When Na6H5Cl [C2/m] is calculated with r2SCAN meta-GGA, the mn* at 3° to the bc-plane normal is 0.40 m0, the me* (3° from [001]) is 0.87 m0 and the me* along b is 2.3 m0.